Computed values

Task: estimate the MGGAC result for the delafossite ScAgO2(11-20) surface [R-3m, rhombohedral] (thickness t = 8.0 Å).
Answer: IP 4.93 eV

Task: estimate the PBEsol+SOC result for cubic Ba2UCoO6 [Fm-3m, cubic].
Answer: maximum local spin moment 2.458 μB and maximum magnitude of the site-projected orbital moment 0.262 μB

Task: estimate the PBEsol+DMFT result for the point defect Al_Rh in tetragonal MnRh2S4 [I41/amd, tetragonal] (1 of 8 replaced).
Answer: largest persistent d-electron local moment in the paramagnet 4.692 μB and maximum instantaneous local moment of a d shell 4.728 μB

Q: What does LDA give for the orthorhombic YSO(110) surface [Cmce, orthorhombic] (thickness t = 7.7 Å)?
A: The E_vac − E_CBM is 2.64 eV.